Simulation summary

[HSE] ScPdLiAl (I-4m2): E_f = -0.75 eV per atom
[rVV10] Sn₄H₈N₂S₂ (C2/c, monoclinic), +1% biaxial strain in the (001) plane: atomic volume = 16.6 Å³/atom